{"compound": "Co5Ni6Rh", "space_group": "Cmmm", "method": "r²SCAN", "Co–Co nearest-neighbor distance [Å]": 2.38, "Ni–Ni nearest-neighbor distance [Å]": 2.44, "closest Co–Rh contact distance [Å]": 2.50}
{"compound": "BaNd2Sc2O7", "space_group": "P42/mnm", "method": "r²SCAN", "closest Sc–O contact distance [Å]": 2.07, "closest Nd–O contact distance [Å]": 2.29, "closest Ba–O contact distance [Å]": 2.75}
{"compound": "Zr6Rh7Ga16", "space_group": "Fm-3m", "method": "r²SCAN", "closest Rh–Ga contact distance [Å]": 2.52, "closest Zr–Ga contact distance [Å]": 2.75}
{"compound": "NiGa4", "space_group": "Im-3m", "method": "r²SCAN", "closest Ni–Ga contact distance [Å]": 2.39}